Computed values

At the HSE06 level, an O vacancy near the interface of SiO2 on the polar faces of Al0.25Ga0.75N (2.6 Å into the amorphous SiO2 from interface 1, the metal face, (0001), of Al0.25Ga0.75N against SiO2, at a site bonded to 2 Si) (remark: one site in one model; this method missed its lab check) shows an isotropic Si-29 hyperfine coupling of the atom with the most spin (charge state +1) of -267.4 MHz.
According to HSE06, Si on C's site near the interface of Al2O3 on 4H-SiC(0001) (0.5 Å into the 4H-SiC from interface 2, the C face, (000-1), of 4H-SiC against Al2O3, at a site bonded to 1 O + 3 Si) (remark: one site in one model; this method missed its lab check) has an isotropic Si-29 hyperfine coupling of the atom with the most spin (charge state +2) of 6.7 MHz.